DFT results

gaseous AlEt | PBE0-D3(BJ) | distance from the central Al to the ligand C atom 1.998 Å | IAO atomic charge at the Al centre 0.43 e | QTAIM charge on the central Al 0.80 e
clean tungsten (110) surface, inhibitor layer of (3-aminopropyl)triethoxysilane (bound by APTES → SiC7H18NO2* + C2H5O*), 1.48 nm² cell | optB88-vdW//r2SCAN+rVV10 (remark: r2SCAN+rVV10 missed its lab check on layers' densities and losses) | saturation coverage θ_sat (filled until no sites remain or further molecules gain over 2.2 eV less than the first) 1.3 molecules per nm²
otherwise H-terminated Si(110), band of the bend of SiH bonded to Ge and two Si (2 modes per cell) at the reacting site after the step Si2H6(g) → Si2H5* + H* (at two bonded surface atoms (bare Ge and bare Ge)), 1.3 nm² cell | rev-vdW-DF2 (remark: the product may have lower forms) | intensity-weighted mean harmonic frequency 606 cm^-1
[Ru(C2O4)2(H2O)2]- in aqueous media, octahedral, doublet, ligand bound by 4 carboxyl O; ligand, in any protonation state: oxalate | ωB97M-V/SMD//B3LYP-D4 with no outer waters | E(HOMO) -9.119 eV | LUMO energy (may be a diffuse state) -0.788 eV | implicit-solvent free energy of solvation -405.9 kJ/mol | total dipole moment (COM origin) 22.13 D
isolated system of one neutral strontium atom and one neutral thallium atom, lowest electronic state found, relative to the separate atoms | scalar-relativistic Hartree-Fock (remark: not checked against measurements; lacks spin-orbit coupling, which matters here) | V(r = 1.8 Å) 15.74 eV | V(r = 2 Å) 8.387 eV | V(r = 2.2 Å) 4.414 eV | V(r = 2.4 Å) 2.244 eV | V(r = 2.6 Å) 1.090 eV | V(r = 2.8 Å) 0.524 eV
(Ca, Sn)-codoped w-AlN with Ca on 12.5% and Sn on 12.5% of cation sites, stress-free, one quasi-random Al36Ca6Sn6N48 cell | r2SCAN+rVV10 (remark: this method missed its lab check) | kt² 7.9 %
4H-silicon carbide (P6_3mc), interstitial tungsten atom (W_i), 4H polytype, charge +3, spin 1/2, about Cs symmetry, nucleus: Si with 4 C at 1.83 to 1.99 Å and 1 W at 2.50 Å, 2.5 Å from the atom with the most spin, mean of 2 alike | r2SCAN on HSE06 geometries (remark: the isotropic part lacks core polarization) | A_iso(²⁹Si) 13.5 MHz | anisotropic ²⁹Si hyperfine constant b (A∥ = a + 2b) -1.29 MHz
bare (100) face of TiN, reaction benzaldehyde → C7H6O* (in which its C bonds to the surface's N), 1.16 nm² cell | RPBE//r2SCAN+rVV10 (remark: r2SCAN+rVV10 missed its lab check on barriers) | E_a from the adsorbed state 0.81 eV | ΔE‡ relative to the separated reactants 0.71 eV